{"formula": "clean rutile SnO2(110)", "case": "ordered monolayer of the carboxylic acid C5H10O2 (R-COOH → RCOO* + H*, R = butyl, H* on a surface anion), 3.11 molecules per square nanometre, with 2 in the computational cell", "xc": "BEEF-vdW on rev-vdW-DF2 geometries", "remark": "this kind of calculation missed its lab check; sensitive to the slab's thickness; such changes were mostly too negative", "vacuum level shift ΔE_vac on coating, excluding band bending [eV]": -1.71}
{"formula": "clean RuAl(110) surface", "case": "ordered monolayer of the amine C10H6F17N (R-NH2 → RNH2*, R = 1H,1H,2H,2H-perfluorodecyl), 2.28 molecules per square nanometre, with 2 in the computational cell", "xc": "optB88-vdW on rev-vdW-DF2 geometries", "remark": "this kind of calculation missed its lab check; r2SCAN+rVV10's magnetism here may be an artefact; such changes were mostly too negative; noisy by about 0.05 eV", "overlayer-induced change in work function ΔW [eV]": -0.94}